First-principles data

BiOsO4 (space group C2/c, no. 15) was studied in r²SCAN+rVV10, where its energy of formation equals -1.29 eV/atom.
FeO (space group P4_2/m, no. 84) was studied in r²SCAN+U, where its energy of formation equals -1.30 eV/atom. As measured, FeO (Fm-3m) has a formation enthalpy of -271.9 kJ/mol (298 K).
ThB2 (space group P6/mmm, no. 191) was studied in r2SCAN, where its energy of formation equals -0.48 eV/atom.
Co3Ga2Al (space group P4/mmm, no. 123) was studied in r2SCAN, where its energy of formation equals -0.30 eV/atom.
Within r²SCAN+D3, KCu2VS4 (space group Ama2, no. 40) is found to have an energy of formation of -0.94 eV/atom.
Ba5Mn2Te2F10 (space group R-3m) was studied in r²SCAN+U, where its energy of formation equals -3.40 eV/atom.
Within r2SCAN, BaMn2ThO6 (space group P4/mmm, no. 123) is found to have an energy of formation of -2.87 eV/atom.
RbLiSn2 (space group Fd-3m, no. 227) was studied in r2SCAN, where its energy of formation equals -0.32 eV/atom.
FeRuF8 (space group C2/m, no. 12) was studied in r²SCAN+U, where its energy of formation equals -2.21 eV/atom.
Na2NiOsO6 (space group P2_1/c, no. 14) was studied in r²SCAN+U, where its energy of formation equals -1.44 eV/atom.
Ni2Ga3Bi (space group P-3m1) (no spin) was studied in r2SCAN, where its energy of formation equals -0.29 eV/atom.
Within r2SCAN, Sc2FeAlSi (space group Imm2, no. 44) is found to have an energy of formation of -0.44 eV/atom.